{"compound": "GeSSe", "system": "sheet, +4% biaxial strain in its plane", "method": "DFT-PBE", "remark": "doubtful", "IP [eV]": 6.51}
{"compound": "IrPdGe2", "space_group": "P21", "method": "revPBE", "calculated VBM–CBM gap [eV]": 0.00}
{"compound": "Nb1 O5 Ta1", "space_group": "Pmn2₁, no. 31", "system": "ε_biax = +2.4% in the (001) plane, all other strains zero", "method": "optB88-vdW", "calculated VBM–CBM gap [eV]": 2.18}
{"compound": "ordered Sc₀.₅In₀.₅N", "space_group": "R-3m, no. 166", "system": "+0.75% [0001] uniaxial strain", "method": "DFT-PBEsol", "calculated VBM–CBM gap [eV]": 1.74}
{"compound": "Hf1 Se4 V1", "system": "free-standing 2D crystal, strained +4% along both in-plane axes", "method": "DFT-PBEsol", "vacuum work function [eV]": 5.58}
{"compound": "ordered Sn₀.₁₂₅Ge₀.₈₇₅", "space_group": "P-43m, no. 215", "method": "GFN1-xTB (tight binding)", "electronic density of states near the Fermi level (within about 0.2 eV) [states/eV per atom]": 0.043, "G_H [GPa]": 30.44, "VRH-averaged elastic modulus E [GPa]": 79.69, "elastic constant C11 [GPa]": 101.3, "elastic constant C12 [GPa]": 53.64, "elastic constant C44 [GPa]": 35.85}
{"compound": "Ca3 Mg2", "space_group": "P4/mbm, no. 127", "method": "DFT-PBE", "elastic constant C44 [GPa]": 18.77, "ν_H": 0.327, "aggregate compressional wave velocity V_P [km/s]": 4.624, "speed of sound (shear waves, polycrystal) [km/s]": 2.344, "θ_D from elastic constants [K]": 239.6}
{"compound": "ordered SbAsSe₁.₅Te₁.₅", "space_group": "Pm, no. 6", "method": "PBE+D3(BJ)", "average volume per atom [A^3/atom]": 27.6}
{"compound": "Al2 In3 N1 P4", "space_group": "R3m, no. 160", "method": "DFT (LDA)", "calculated VBM–CBM gap [eV]": 0.00}
{"compound": "Cr2Cl3I3", "space_group": "Amm2", "method": "rev-vdW-DF2", "directional harmonic mean hole mass ⟨1/m_h*⟩⁻¹ [m0]": 2.129, "largest local magnetic moment (spin contribution) [μB]": 2.922}
{"compound": "Cd1 Cu2 Te4 Ti1", "space_group": "I-42m, no. 121", "system": "uniaxially strained by +1% along [110], zero transverse strain", "method": "DFT-PBEsol", "strain energy E_s [meV atom⁻¹]": 0.677, "tension-positive uniaxial stress [GPa]": 0.752}
{"compound": "Eu1 O4 V1", "space_group": "I4₁/amd, no. 141", "method": "DFT-r2SCAN", "remark": "doubtful", "electronic density of states near the Fermi level (within about 0.4 eV) [states/eV per atom]": 0.538, "spin polarisation near the Fermi level [%]": 99.47}